Simulation summary

low-density amorphous InGaZnO4 (mass density 4.75 g/cm³) containing an H_i defect, 168-atom sample no. 1 by HSE06 + transition-state theory with r2SCAN prefactors (remark: a learned potential made the glass; the activation energy is too high, to judge by measurements) → log₁₀(D / cm² s⁻¹) at 100 °C for EF = E_CBM, including trapping at q = -1 -15.7
missing oxygen atom in amorphous Ga-Zn oxide with an Ga-to-Zn atomic ratio of 1:1, 162-atom sample no. 4 by HISS + transition-state theory with r2SCAN prefactors (remark: a learned potential made the glass; not checked against measurements; corrected for the glass's own relaxation) → log₁₀(D / cm² s⁻¹) at 100 °C for EF = E_CBM, including trapping at q = 0 -39.8, log₁₀(D / cm² s⁻¹) at 200 °C for EF = E_CBM, including trapping at q = 0 -31.2, log₁₀(D / cm² s⁻¹) at 300 °C for EF = E_CBM, including trapping at q = 0 -25.6, log₁₀(D / cm² s⁻¹) at 400 °C for EF = E_CBM, including trapping at q = 0 -21.6
interstitial H in amorphous In-Hf-O with an In/Hf atomic ratio of 5/1, 155-atom sample no. 4 by r2SCAN + transition-state theory (remark: a learned potential made the glass; the activation energy is too high, to judge by measurements on In-Ga-Zn oxides) → log10(D [cm²/s]) (q = +1, T = 100 °C) -17.3, log10(D [cm²/s]) (q = +1, T = 200 °C) -14.0, log10(D [cm²/s]) (q = +1, T = 300 °C) -11.8, log10(D [cm²/s]) (q = +1, T = 400 °C) -10.2
interstitial H in amorphous In-Ga-Zn oxide (In:Ga:Zn = 2:1:1), 171-atom sample no. 4 by HSE06 + transition-state theory with r2SCAN prefactors (remark: a learned potential made the glass; the activation energy is too high, to judge by measurements) → log10(D [cm²/s]) (q = +1, T = 100 °C) -16.6
interstitial H in amorphous In-W-Zn oxide (In:W:Zn = 3:1:2), 155-atom sample no. 2 by r2SCAN + transition-state theory (remark: a learned potential made the glass; the activation energy is too high, to judge by measurements on In-Ga-Zn oxides) → log₁₀(D / cm² s⁻¹) at 100 °C for EF = E_CBM, including trapping at q = -1 -15.9, log₁₀(D / cm² s⁻¹) at 200 °C for EF = E_CBM, including trapping at q = -1 -13.1, log₁₀(D / cm² s⁻¹) at 300 °C for EF = E_CBM, including trapping at q = -1 -11.3, log₁₀(D / cm² s⁻¹) at 400 °C for EF = E_CBM, including trapping at q = -1 -10.0
missing oxygen atom in amorphous In-Zn oxide with an In-to-Zn atomic ratio of 1:3, mean over samples by HISS + transition-state theory with r2SCAN prefactors (remark: a learned potential made the glass; not checked against measurements) → log₁₀(D / cm² s⁻¹) at 200 °C for EF = E_CBM, including trapping at q = 0 -18.0, log₁₀(D / cm² s⁻¹) at 300 °C for EF = E_CBM, including trapping at q = 0 -15.0, log₁₀(D / cm² s⁻¹) at 400 °C for EF = E_CBM, including trapping at q = 0 -12.9